First-principles data

When an isolated system of one neutral nitrogen atom and one neutral strontium atom (lowest electronic state found, relative to the separated-atom limit) is calculated with scalar-relativistic MP2 (remark: not checked against measurements), the interaction energy (0.45 Å apart) is 780.9 eV, the interaction energy (0.5 Å apart) is 581.0 eV, the interaction energy (0.6 Å apart) is 340.4 eV, the interaction energy (0.7 Å apart) is 204.5 eV, the interaction energy (0.8 Å apart) is 121.6 eV and the interaction energy (0.9 Å apart) is 71.90 eV.